DFT results

Task: estimate the r2SCAN ΔSCF on HSE06+D3(BJ) geometries result for an O atom (bonded to 1 H at 0.95 Å and 2 Al at 1.77 to 1.98 Å; 3.0 Å from the defect's centre; 2.2 Å into the amorphous Al2O3 from the interface) at an O dangling bond (backed by one Al) with F in place of the O (charge 0; 0.8 Å into the amorphous Al2O3 from the interface) in a stack of single-layer MoS₂ with an amorphous Al₂O₃ overlayer (remark: atoms' shifts narrowly missed their lab check; one small model of the interface).
Answer: core-level O 1s binding-energy shift (relative to the mean line inside the amorphous Al2O3 without the defect) 1.57 eV